Pd2SnSb [P-6m2] was studied in r²SCAN, where its net magnetic moment equals 0.00 μB per atom. Sr2AlNbO6 [Fm-3m] was studied in DD-r2SCANH with spin-orbit coupling, where its calculated band gap equals 5.45 eV.